Calculated properties

Task: estimate the DFT (PBEsol) result for a (100)-oriented surface of Mo₂Pt₅Rh₂ (space group C2/m) (16.5 Å film).
Answer: density of states within about 0.2 eV of the Fermi level 0.938 states/eV per atom

Task: estimate the MS-PBEl result for a (10-11)-oriented surface of Cl₆HfRb₂ (space group R-3) (11.6 Å film).
Answer: electron affinity 2.46 eV

Task: estimate the PET-OMat-S (machine-learned potential) result for Co₆FeMn₅ (space group Cmmm).
Answer: volume 11.6 Å³ per atom

Task: estimate the r2SCAN meta-GGA result for a (10-10)-oriented surface of InIrNb (space group P-62m) (13.3 Å film).
Answer: surface energy 2.02 J/m²

Task: estimate the r²SCAN+D3(BJ) result for a neutral Hf-on-Ir antisite defect in B₄HfIr₃ (space group P6₃/m) (32-atom cell, from the pure elements).
Answer: defect formation energy 0.36 eV

Q: What does DFT (PBEsol) give for a (100)-oriented surface of CuFSSr (space group P4/nmm) (9.7 Å film)?
A: The surface energy is 0.66 J/m².

Q: What does r2SCAN meta-GGA give for a (110)-oriented surface of AlCo₂NiPt₂ (space group P4mm) (5.7 Å film) (remark: doubtful)?
A: The net moment is 0.77 μB per atom.

Q: What does GW (G0W0@r²SCAN) give for N substituting for O (next to 2 Cd and 2 Zn) in CdZn4O5 (space group Imm2) (1 in 15)?
A: The calculated widest gap near the Fermi level is 1.126 eV and the calculated gap between filled and empty levels is 1.126 eV.

Q: What does PET-MAD-S 1.6 (machine-learned potential) give for Nb₄Ta₅Zr (space group P4/mmm)?
A: The volume is 18.7 Å³ per atom.

Q: What does vdW-DF2 give for Ir₅V (space group Cmmm)?
A: The density of states within about 0.2 eV of the Fermi level is 0.651 states/eV per atom.

Task: estimate the DFT (PBEsol) result for a C dopant on a B site in B₂GaTa₅ (space group Fmmm) (1 in 8).
Answer: substitution energy 0.80 eV

Task: estimate the DD-r²SCANH result for a Sn dopant on an Al site in AlCd₂LiSe₄ (space group I-4) (1 in 5).
Answer: calculated widest gap near the Fermi level 1.549 eV, calculated gap between filled and empty levels 0.824 eV, net spin moment of the cell 1 μB and largest spin moment on one atom 0.166 μB

Q: What does r2SCAN meta-GGA give for the (11-20) surface of SrCaNI (space group R-3m) (9.6 Å film)?
A: The calculated band gap is 1.35 eV.

Task: estimate the BLYP result for Co substituting for Mn in MnPd5S (space group P4/mmm) (1 in 4).
Answer: density of states within about 0.4 eV of the Fermi level 0.562 states/eV per atom, spin polarisation near the Fermi level -7.64 %, net spin moment of the cell 17.2 μB and largest spin moment on one atom 4.034 μB

Q: What does r2SCAN meta-GGA give for ScCu8Sn3 (space group P3m1)?
A: The lattice constant a is 4.995 Å and the lattice constant c is 8.308 Å.

Task: estimate the PET-OMat-S (machine-learned potential) result for a (100)-oriented surface of B₂CRh₂Tb (space group I4/mmm) (3.8 Å film).
Answer: surface energy 1.67 J/m²